DFT results

We ran HSE on Pd_i in zincblende ZnS (remark: a lower state may be missing; less sure for a partly filled d or f shell; a charge may not be stable; the host's gap may be too narrow; this method missed its lab check) and found that its transition level above valence band (+2/+1) is 0.11 eV and its transition level below conduction band (+2/+1) is 3.27 eV.

We ran DD-r2SCAN on Rh_i in baddeleyite-type HfO2 (in its lowest form at each charge) (remark: not checked against measurements) and found that its transition level above valence band (+2/+1) is 2.74 eV, its pressure coefficient of the transition level's height above the valence band (+2/+1) is 11 meV/GPa and its pressure coefficient of the transition level's depth below the conduction band (+2/+1) is -3 meV/GPa.

When the Y_Zr–V_O complex in ordered Hf0.5Zr0.5O2 (space group Pc, monoclinic) (an ordered alloy, in its lowest form at each charge) is calculated with HSE (remark: not checked against measurements), the transition level above valence band (+1/0) is 3.88 eV, the pressure coefficient of the transition level's height above the valence band (+1/0) is -6 meV/GPa and the pressure coefficient of the transition level's depth below the conduction band (+1/0) is 17 meV/GPa.

We ran r2SCAN with HSE06 band edges on F_As in luzonite Ga0.75Al0.25As (space group P-43m, cubic) (an ordered alloy) (remark: a charge may not be stable) and found that its transition level above valence band (0/-2) is 1.40 eV and its transition level below conduction band (0/-2) is 0.27 eV.

We ran HSE on W_As in monoclinic As2Se3 (space group P21/c, monoclinic) (on the 4e site with 3 Se neighbours at a mean 2.43 Å) (remark: a lower state may be missing; spin-orbit coupling matters here, and is left out; less sure for a partly filled d or f shell) and found that its transition level above valence band (0/-1) is 1.43 eV and its transition level below conduction band (0/-1) is 0.61 eV.

We ran HSE on Ti on Y's site in cubic Y2O3 (space group Ia-3) (on the Y site with 6 O neighbours at a mean 2.28 Å, net spin 0 μB at charge +1 and 1 μB at charge 0) and found that its transition level above valence band (+1/0) is 3.65 eV and its transition level below conduction band (+1/0) is 2.01 eV.

We ran r²SCAN on O at an interstitial site in amorphous In-Ga oxide (In:Ga = 1:1 at. ratio) (at a site where it rests at charge 0 as a peroxide ion, with O bonded to Ga at 1.89 Å, In at 2.21 Å, and O bonded to In at 2.15 Å, Ga at 2.27 Å, In at 2.37 Å) (remark: a learned potential made the glass; not checked against measurements, and a related check on crystals missed; one site in one model) and found that its transition level above valence band (0/-2) is 0.45 eV.

We ran DD-RSH-CAM on O_P in ordered Ga0.25Al0.75P (space group P-43m, cubic) (an ordered alloy) (remark: a charge may not be stable; this method missed its lab check) and found that its transition level above valence band (+1/0) is 1.72 eV, its transition level below conduction band (+1/0) is 0.74 eV, its transition level above valence band (0/-1) is 1.87 eV and its transition level below conduction band (0/-1) is 0.59 eV.

When Ir on Ga's site in zinc-blende GaAs (space group F-43m) (net spin 2 μB at charge 0 and 3 μB at charge -1) is calculated with HSE (remark: the spin is unsure), the transition level above valence band (0/-1) is 0.84 eV and the transition level below conduction band (0/-1) is 0.51 eV.

We ran r²SCAN on Ru_In in bixbyite In2O3 (on the In site with 6 O neighbours at a mean 2.18 Å, net spin 2 μB at charge +1 and 1 μB at charge 0) (remark: one charge would lose its carrier to a band; this method missed its lab check) and found that its transition level above valence band (+1/0) is 1.97 eV and its transition level below conduction band (+1/0) is -0.31 eV.

We ran DD-RSH-CAM on O_As in ordered Ga0.875Al0.125As (space group F-43m, cubic) (an ordered alloy, on the 16e site with 1 Al + 3 Ga neighbours at a mean 2.45 Å) (remark: spin-orbit coupling matters here, and is left out; this method missed its lab check) and found that its transition level above valence band (+1/-1) is 0.94 eV and its transition level below conduction band (+1/-1) is 0.76 eV.

When Fe_i in rhombohedral TiBaO3 is calculated with DD-RSH-CAM (remark: a lower state may be missing; a charge may not be stable; less sure for a partly filled d or f shell; this method missed its lab check), the transition level above valence band (+3/+2) is 2.61 eV and the transition level below conduction band (+3/+2) is 2.58 eV.